First-principles data

## atomic Cl adsorbed on Al-terminated θ-CuAl2(001) precovered with 6.8 CH3 per nm², 1.46 nm² cell
rev-vdW-DF2 results
remark: the surface itself rearranges
d_min(Cl–Al), adsorbate Cl to surface Al: 2.19 angstrom